tetragonal HoAs2O4I in P4/mmm by PBEsol+SOC => calculated band gap 0.00 eV
orthorhombic ZnSiBiSb in I212121 by MACE-MPA-0 (machine-learned potential) => compression modulus 47 GPa
monoclinic V2Cr2C3 in C2/m, (001) biaxial strain, ε = +1.5% by TM => calculated band gap 0.00 eV
trigonal MgSnCl6 in P312 by PBE0 => calculated smallest valence-to-conduction band gap at the same k-point 3.941 eV
CrMoAs2 in Pmc21 by GGA-PBEsol => electronic density of states near the Fermi level (within about 0.2 eV) 0.837 states/eV per atom
monoclinic BeCuGaSe3 in Cc, (001) biaxial strain, ε = -1% by MACE-MPA-0 (machine-learned potential) => average volume per atom 20.6 A^3/atom
cubic Sn3CdS4 in P-43m by TASK => electron effective mass m* 0.38 mₑ
monoclinic Mo2WCo3AlGe2 in Pm by HSE => calculated band gap 0.00 eV